otherwise Br-covered Si(001) with a (2×1) reconstruction, reaction Si2H6(g) → Si2H5* + H* (dissociative adsorption) at the two atoms of one dimer (bare Si and bare Si), 2.36 nm² cell
functional: transition-state theory on rev-vdW-DF2//r²SCAN+rVV10
remark: r2SCAN+rVV10 missed its lab check on barriers
log10 of the rate in s⁻¹ per unoccupied site for gas-phase reactant at 1 Torr crossing the barrier at 400 °C: 3.4
log10 of the rate in s⁻¹ per unoccupied site for gas-phase reactant at 1 Torr crossing the barrier at 600 °C: 3.0
log10 of the rate in s⁻¹ per unoccupied site for gas-phase reactant at 1 Torr crossing the barrier at 800 °C: 2.8
log10 of the rate in s⁻¹ per unoccupied site for gas-phase reactant at 1 Torr crossing the barrier at 1000 °C: 2.6
log10 of the surface reaction rate constant in s⁻¹, starting from the adsorbed state, at 400 °C: 10.8
log10 of the surface reaction rate constant in s⁻¹, starting from the adsorbed state, at 600 °C: 11.2

a-SiO₂ (1.4 free OH nm⁻²), etch step (*O)3Si(OH) + HCl(g) → (*O)3SiCl + H2O(g) (HCl replacing OH), at the Si that starts bonded to O at 1.62, O at 1.64, O at 1.64 and O at 1.66 Å, whose 1.62 Å bond breaks, 1.45 nm² cell
functional: transition-state theory on HSE06-D3(BJ)//r²SCAN+rVV10 with a CCSD(T) cluster correction
remark: r2SCAN+rVV10 missed its lab check on barriers; one patch of a glass that a learned potential made; one site of one small amorphous model; other bonds change too; the surface is metastable, as it has a lower form
log10 of the forward rate per vacant site (s⁻¹) from the gas at a reactant partial pressure of 1 Torr and 25 °C: -16.5
log10 of the forward rate per vacant site (s⁻¹) from the gas at a reactant partial pressure of 1 Torr and 250 °C: -8.6
log10 of the forward rate per vacant site (s⁻¹) from the gas at a reactant partial pressure of 1 Torr and 600 °C: -4.3
log10 k (k in s⁻¹, reaction from the adsorbed state, 25 °C): -12.2
log10 k (k in s⁻¹, reaction from the adsorbed state, 250 °C): -2.0
log10 k (k in s⁻¹, reaction from the adsorbed state, 600 °C): 3.5